gaseous Co(NO), name: nitrosylcobalt
functional: CCSD(T)//ωB97X-D3(BJ)
remark: not checked against measurements; a ground state's spin is unsure; lacks the spin-orbit correction
vertical electron affinity EA_v: 1.31 eV

gaseous Mn(NH2)(CO)3, name: amidotricarbonylmanganese
functional: B2GP-PLYP-D3(BJ)//ωB97X-D3(BJ)
remark: not checked against measurements; spin-contaminated
vertical electron affinity EA_v: 0.49 eV